orthorhombic Ca₄N₂S [#62], carriers: holes
functional: HSE06
mh* in the lightest direction (HSE06): 0.75 m₀
HSE06 hole effective mass along the heaviest direction: 5.63 m₀
assured hole density-of-states effective mass (HSE06): 2.33 m₀
valence band complexity factor Nv*K* from HSE06: 1.5
assured valence-band Fermi surface complexity factor Nv*K* from HSE06: 1.5
smallest HSE06-calculated vertical energy distance from the hole band to the next band near the VB edge: 0.00 eV